Calculations on a nearest-neighbor Mn_Ga–V_N pair in wurtzite GaN [P6_3mc] (charge +2, spin 3/2, about Cs symmetry, nucleus: Ga with 4 N at 1.94 to 1.98 Å, 3.27 Å from the atom with the most spin) with DD-PBE0 on HSE06 geometries (remark: may be spin-contaminated; the isotropic part lacks core polarization) yield an isotropic ⁶⁹Ga hyperfine coupling a of 23.0 MHz and an axial ⁶⁹Ga hyperfine coupling b (A∥ = a + 2b) of 1.40 MHz.